DFT results

crystal	space group	case	theory	lattice parameter a [Å]	lattice parameter b [Å]	lattice parameter c [Å]
Al$_{6}$P$_{5}$As	C222, orthorhombic	Ge-for-Al substitution (next to 4 P), x_Ge = 4.17%	DFT (r2SCAN)	5.500	16.53	5.505